slab model of the orthorhombic Pbcn HfO2 (010) surface (free-standing, 6 cation layers), 2 adsorbed H2O per face per 25 Å² surface unit cell, indices based on a 4.9 × 5.7 × 5.2 Å unit cell by HSE06 on r2SCAN+rVV10 geometries (remark: not checked against measurements; it may have no barrier to the lower form; sensitive to the arrangement of H; only metastable; the k-mesh can miss a band edge) => electron affinity (from the bulk band edge, face with the higher vacuum level) 1.02 eV, electron affinity (from the bulk band edge, face with the lower vacuum level) 0.99 eV
vacuum-separated ZrO2 (011) slab containing 6 cation planes and constructed from the non-centrosymmetric orthorhombic structure (space group Pca2_1), uncapped clean surfaces, c-axis polar by one-shot HSE06 on r2SCAN+rVV10 orbitals and geometries (remark: not checked against measurements; it may have no barrier to the lower form; only metastable; the k-mesh can miss a band edge) => electron affinity (from the bulk band edge, polarization's positive face) 1.09 eV, electron affinity (from the bulk band edge, polarization's negative face) 2.16 eV
freestanding (001)-oriented antipolar Pbca Hf0.5Zr0.5O2 thin film with a thickness of 6 cation layers, Miller indices referred to a 10.0 × 5.2 × 5.1 Å cell, alternating Hf and Zr planes, 2 O each replaced by 2 F per surface per 53 Å² cell by one-shot HSE06 on r2SCAN+rVV10 orbitals and geometries (remark: not checked against measurements; the k-mesh can miss a band edge) => electron affinity (from the bulk band edge, mean of both faces) 3.46 eV